CaO (Fm-3m), in shear on (111) along [11-2], other stresses relaxed | DFT (r2SCAN) (remark: on a k-mesh that may miss the band edges) | theoretical bandgap under a shear strain of 0%: 4.20 eV | theoretical bandgap under a shear strain of 1.4%: 4.16 eV | theoretical bandgap under a shear strain of 3.5%: 4.10 eV | theoretical bandgap under a shear strain of 7%: 3.99 eV | theoretical bandgap under a shear strain of 10.5%: 3.89 eV | theoretical bandgap under a shear strain of 14%: 3.79 eV
interstitial hydrogen near the interfaces of Si3N4 with the two polar faces of GaN, a-Si3N4 on Ga-face GaN(0001), interface 1, 2.7 Å into the a-Si3N4, 1 N neighbours for q = +2, 1 Si for q = -1 | HISS (remark: one site in one model; the defect moves or rebonds away from this site; its depth differs with its charge; the same calculation in HSE06 missed its lab check) | +1/-1 trap level above the GaN valence band edge: 3.28 eV
P substituting for Ni at the (111) twin boundary in MnP-type NiSi, 2.63 solute atoms per nm² | PBEsol + Landauer transport (remark: the same calculation in r2SCAN missed its lab check on pure metals' clean boundaries; may not be converged) | RA_doped − RA_clean: 0.12 fΩ m² | ASR (area-specific resistance): 1.59 fΩ m² | mean electron reflection probability: 49.7 % | conductance per area from the Landauer formula: 0.3124 ×10¹⁵ S/m²
adsorbate-free Ru(0001), Mo atom (bonded to 8 C, and to 4 Ru of the surface) of intact adsorbed Mo(C6H6)2, at a coverage of 0.99/nm² | r²SCAN+rVV10 (remark: partly dissociated, with a bond stretched by over 18%; at best metastable, as a reacted form is lower) | Mo-C bond length (min): 2.23 Å | d_max(Mo–C): 2.44 Å | length of the shortest bond from molybdenum to surface ruthenium: 2.41 Å | longest adsorbate–surface Mo–Ru bond: 3.12 Å | Δz above the uppermost heavy atom of the adsorbate-free surface: 2.1 Å